Simulation summary

With RPBE ΔSCF on r2SCAN+rVV10 geometries, we obtain for a Cl atom (in Cl2HSi; bonded to Si; one of 2 alike) of reacted SiHCl3 (split into Cl2HSi (on O) and Cl (on Mo)) on Mo(110), with half a layer of O in threefold hollows (2×1) (coverage 0.89 per nm²) (remark: not checked against measurements; other products may be lower) a Cl 2p3/2 binding energy plus the adsorbate-free surface's work function minus the 2p3/2 binding energy of Cl bonded to Si in gaseous SiHCl<sub>3</sub> of -1.35 eV.
Calculations on a Cl atom (bonded to Al of the surface) of reacted SiMe3Cl (split into C3H9Si (on Al and N) and Cl (on Al)) on bare AlN(10-10) surface (surface concentration Γ = 1.08 nm⁻²) with HSE06 ΔSCF on r2SCAN+rVV10 geometries (remark: not checked against measurements; other products may be lower) yield a Cl 2p3/2 core-level shift vs. Si-bonded Cl in gaseous Me3SiCl of -1.88 eV.
With r2SCAN ΔSCF on r2SCAN+rVV10 geometries, we obtain for a Cl atom (in Cl2HHfO; bonded to Hf; one of 2 alike) of the adsorbed product of the step O-HfCl3* + H2O → O-HfCl2(OH)* + HCl (earlier: HfCl4 binds at O-H and loses Cl as HCl) on amorphous HfO<sub>2</sub> surface at a coverage of 6.7 OH per nm² (surface concentration Γ = 0.84 nm⁻²) (remark: not checked against measurements; one small patch, and a learned potential made the glass; the product may have lower forms) a Cl 2p3/2 XPS chemical shift referenced to the Cl atom bonded to Hf in the free HfCl<sub>4</sub> molecule of -2.82 eV, an initial-state term of ΔE<sub>B</sub>(Cl 2p3/2) relative to Cl attached to Hf in HfCl<sub>4</sub> gas of -2.04 eV and a final-state contribution to the Cl 2p3/2 core-level shift relative to Cl bonded to Hf in gas-phase HfCl<sub>4</sub> of -0.78 eV.
With PBEsol ΔSCF on r2SCAN+rVV10 geometries, we obtain for a Cl atom (bonded to Si; Cl-Si 2.09 Å; one of 2 alike) of intact adsorbed SiCl4 on pristine surface of amorphous InGaZnO<sub>4</sub> (surface concentration Γ = 0.86 nm⁻²) (remark: not checked against measurements; one small patch, and a learned potential made the glass; at best metastable, as a reacted form is lower) a Cl 2p3/2 XPS chemical shift referenced to the Cl atom bonded to Si in the free SiCl<sub>4</sub> molecule of -1.65 eV.
With HSE06 ΔSCF on r2SCAN+rVV10 geometries, we obtain for a Cl atom (in BCl; bonded to B) of reacted BCl3 (split into BCl (on O) and 2 × Cl (on Zn)) on hydroxylated wurtzite ZnO(0001) surface with 5.6 OH per nm² in bridge sites (surface concentration Γ = 0.92 nm⁻²) (remark: not checked against measurements; the slab has an unscreened polarization field; other products may be lower) a Cl 2p3/2 XPS chemical shift referenced to the Cl atom bonded to B in the free BCl<sub>3</sub> molecule of -3.86 eV.
Calculations on a Cl atom (in BCl2; bonded to B, and to Ir of the surface) of reacted BCl3 (split into BCl2 (on Ir) and Cl (on Ir)) on bare Ir(111) (coverage 0.98 per nm²) with PBEsol ΔSCF on r2SCAN+rVV10 geometries (remark: not checked against measurements; other products may be lower) yield a Cl 2p3/2 binding energy plus the adsorbate-free surface's work function minus the 2p3/2 binding energy of Cl bonded to B in gaseous BCl<sub>3</sub> of -2.02 eV.
Calculations on a Cl atom (bonded to Si of the surface; one of 2 alike) of reacted HfCl4 (split into Cl2Hf (on N and Si) and 2 × Cl (on Si)) on clean β-Si<sub>3</sub>N<sub>4</sub>(10-10) surface (surface concentration Γ = 0.76 nm⁻²) with r2SCAN ΔSCF on r2SCAN+rVV10 geometries (remark: not checked against measurements; other products may be lower) yield a Cl 2p3/2 XPS chemical shift referenced to the Cl atom bonded to Hf in the free HfCl<sub>4</sub> molecule of -0.72 eV, an initial-state term of ΔE<sub>B</sub>(Cl 2p3/2) relative to Cl attached to Hf in HfCl<sub>4</sub> gas of 0.16 eV and a final-state contribution to the Cl 2p3/2 core-level shift relative to Cl bonded to Hf in gas-phase HfCl<sub>4</sub> of -0.88 eV.
With r2SCAN ΔSCF on r2SCAN+rVV10 geometries, we obtain for a Cl atom (bonded to Hf; one of 4 alike) of intact adsorbed HfCl4 on non-crystalline SiO<sub>2</sub> carrying 4.1 fluorine atoms per nm² of surface (surface concentration Γ = 0.69 nm⁻²) (remark: not checked against measurements; one small patch, and a learned potential made the glass; the surface is metastable, as it has a lower form) a Cl 2p3/2 XPS chemical shift referenced to the Cl atom bonded to Hf in the free HfCl<sub>4</sub> molecule of -0.74 eV, an initial-state term of ΔE<sub>B</sub>(Cl 2p3/2) relative to Cl attached to Hf in HfCl<sub>4</sub> gas of -0.06 eV and a final-state contribution to the Cl 2p3/2 core-level shift relative to Cl bonded to Hf in gas-phase HfCl<sub>4</sub> of -0.68 eV.
Calculations on a Cl atom (bonded to B, and to Cu of the surface; one of 3 alike) of intact adsorbed BCl3 on clean Cu(111) surface (surface concentration Γ = 1.14 nm⁻²) with PBEsol ΔSCF on r2SCAN+rVV10 geometries (remark: not checked against measurements) yield a Cl 2p3/2 binding energy plus the adsorbate-free surface's work function minus the 2p3/2 binding energy of Cl bonded to B in gaseous BCl<sub>3</sub> of -2.78 eV.
Calculations on a Cl atom (bonded to Si, and to Al of the surface; one of 2 alike) of intact adsorbed Si2Cl6 on bare α-Al2O3(0001) (coverage 0.73 per nm²) with HSE06 ΔSCF on r2SCAN+rVV10 geometries (remark: not checked against measurements; at best metastable, as a reacted form is lower) yield a Cl 2p3/2 XPS chemical shift referenced to the Cl atom bonded to Si in the free Si<sub>2</sub>Cl<sub>6</sub> molecule of 0.16 eV.
Calculations on a Cl atom (bonded to Si, and to Ni of the surface) of intact adsorbed SiH3Cl on bare Pnma-NiSi(010) (shortest cell edge along b) (surface concentration Γ = 0.89 nm⁻²) with PBEsol ΔSCF on r2SCAN+rVV10 geometries (remark: not checked against measurements; the thin slab distorts; the surface is metastable, as it has a lower form; partly dissociated, with a bond stretched by over 18%; at best metastable, as a reacted form is lower) yield a Cl 2p3/2 binding energy plus the adsorbate-free surface's work function minus the 2p3/2 binding energy of Cl bonded to Si in gaseous SiH<sub>3</sub>Cl of -3.36 eV.
With r2SCAN ΔSCF on r2SCAN+rVV10 geometries, we obtain for a Cl atom (in ClMoO2; bonded to Mo) of the adsorbed product of the step MoO2Cl2 → MoO2Cl* + Cl* on bare InP(110) surface (surface concentration Γ = 0.68 nm⁻²) (remark: not checked against measurements; the product may have lower forms; less sure, as electrons probably drifted into a level that the hole pulls down) a Cl 2p3/2 XPS chemical shift referenced to the Cl atom bonded to Mo in the free MoO<sub>2</sub>Cl<sub>2</sub> molecule of -2.21 eV and a final-state contribution to the Cl 2p3/2 core-level shift relative to Cl bonded to Mo in gas-phase MoO<sub>2</sub>Cl<sub>2</sub> of -2.12 eV.